## MgCu<sub>2</sub>SiSTe<sub>3</sub> (space group Cm)
DFT-PBEsol results
direction-averaged hole mass m<sub>h</sub> (harmonic mean): 0.293 m_0
shear modulus (VRH average): 22.21 GPa
Young's modulus (Voigt–Reuss–Hill average): 59.28 GPa
Hill-averaged Poisson ratio: 0.334
isotropic aggregate V<sub>P</sub>: 4.224 km s⁻¹
isotropic aggregate V<sub>S</sub>: 2.108 km s⁻¹

## SnSiGe2 (space group C222), neutral Sn vacancy (site 2 of 2), 24-atom cell, from the pure elements
DFT-HSE06 results
remark: doubtful: it includes the strain energy of another functional's geometry
defect formation enthalpy ΔH<sub>f</sub>: 2.95 eV

## B2 NiMn, Cd<sub>Mn</sub>, 1/16 substitution
DFT-r2SCAN results
electronic DOS in a window of about ±0.4 eV centered on the Fermi energy: 0.462 states/eV per atom
spin polarisation near the Fermi level: -33.47 %
total magnetic moment per cell: 71.99 μ_B
maximum site-projected spin moment: 3.882 μ_B

## (100)-oriented ScCoFeGe<sub>2</sub> surface (space group I-4m2), 7.7 Å thick film
DFT-HSE06 results
magnetization M: 0.80 μB/atom

## (110)-oriented Sc<sub>3</sub>Rh surface (space group Pnma), 7.8 Å thick film
DFT-r2SCAN results
surface energy per unit area: 1.43 J m⁻²

## Zr<sub>3</sub>TaSe<sub>8</sub> (space group C2/m), isolated sheet, 1-layer
r2SCAN+D3(BJ) results
heat of formation: -1.29 eV atom⁻¹

## Y<sub>3</sub>IrPdAgIn<sub>3</sub> (space group P3)
r2SCAN+D3(BJ) results
electronic DOS in a window of about ±0.4 eV centered on the Fermi energy: 0.512 states/eV per atom

## Sr<sub>6</sub>SeTe<sub>5</sub> (space group C2/m), neutral V<sub>Sr</sub> (site 1 of 2), pure-element reservoirs, 36-atom supercell
SevenNet-l3i5 (machine-learned potential) results
defect formation enthalpy ΔH<sub>f</sub>: 3.85 eV